[rev-vdW-DF2] bare Au(111), ordered monolayer of the amine C12H27N (R-NH2 → RNH2*, R = dodecyl), 4.58 molecules per nm², 1 per cell (remark: without the herringbone reconstruction): number of gauche bonds in the tails = 0 per cell, mean number of bonds to the surface = 1 per molecule, bond length from the molecule's N to the surface's Au = 2.51 Å
[rev-vdW-DF2] clean wurtzite ZnO(10-10), ordered monolayer of the amine C10H6F17N (R-NH2 → RNH2*, R = 1H,1H,2H,2H-perfluorodecyl), surface density 1.99 molecules per nm², 1 in each cell: number of gauche bonds in the tails = 0 per cell, mean number of bonds to the surface = 1 per molecule, bond length from the molecule's N to the surface's Zn = 2.07 Å
[rev-vdW-DF2] bare Ti(0001), ordered monolayer of the amine C8H19N (R-NH2 → RNH2*, R = octyl), 4.49 molecules per nm², 1 per cell (remark: r2SCAN+rVV10's magnetism here may be an artefact; without spin, though the layer may be magnetic): number of gauche bonds in the tails = 0 per cell, mean number of bonds to the surface = 1 per molecule, bond length from the molecule's N to the surface's Ti = 2.24 Å
[rev-vdW-DF2] clean NiAl(110) surface, ordered monolayer of the thiol C11H24OS (R-SH → RS* + ½ H2, R = 11-hydroxyundecyl), surface density 4.33 molecules per nm², 1 in each cell: number of gauche bonds in the tails = 0 per cell, mean number of bonds to the surface = 2 per molecule, bond length from the molecule's S to the surface's Ni = 2.27 Å, bond length from the molecule's S to the surface's Al = 2.36 Å
[rev-vdW-DF2] bare WC(0001), ending in W, ordered monolayer of the phosphonic acid C4H11O3P (R-PO(OH)2 → RPO3H* + ½ H2, R = butyl), surface density 4.55 molecules per nm², 1 in each cell: number of gauche bonds in the tails = 0 per cell, mean number of bonds to the surface = 3 per molecule, mean bond length from the molecule's O to the surface's W = 2.24 Å
[rev-vdW-DF2] pristine Ni(111), ordered monolayer of the phosphonic acid C12H24F3O3P (R-PO(OH)2 → RPO3H* + ½ H2, R = 12,12,12-trifluorododecyl), surface density 4.81 molecules per nm², 1 in each cell: number of gauche bonds in the tails = 0 per cell, mean number of bonds to the surface = 2 per molecule, mean bond length from the molecule's O to the surface's Ni = 1.98 Å
[rev-vdW-DF2] H-passivated Si(111) surface with one H per top-layer Si, ordered monolayer of the alkene C13H27N (Si-H* + R-CH=CH2 → Si-CH2CH2R*, R = 11-aminoundecyl), surface density 5.21 molecules per nm², 2 in each cell: number of gauche bonds in the tails = 0 per cell, mean number of bonds to the surface = 1 per molecule, mean bond length from the molecule's C to the surface's Si = 1.94 Å
[rev-vdW-DF2] pristine Al(111), ordered monolayer of the sulfonic acid C4H10O3S (R-SO3H → RSO3* + ½ H2, R = butyl), surface density 3.63 molecules per nm², 1 in each cell: number of gauche bonds in the tails = 0 per cell, mean number of bonds to the surface = 2 per molecule, mean bond length from the molecule's O to the surface's Al = 1.94 Å